{"compound": "bromellite (BeO)", "system": "hydrogen-for-oxygen substitution (HO), -1 charge state, H relaxes to an interstitial-like position next to the vacated site", "method": "DFT-r2SCAN", "interatomic distance between H and the 5th nearest of the beryllium atoms neighboring it or its starting position [Å]": 2.93, "H–Be stretching force constant for the 5th nearest Be among the neighbors of H and of its initial site [eV/Å²]": 0.1}